Calculated properties

r2SCAN run on HfTiSi (Pnma) finished: calculated band gap = 0.00 eV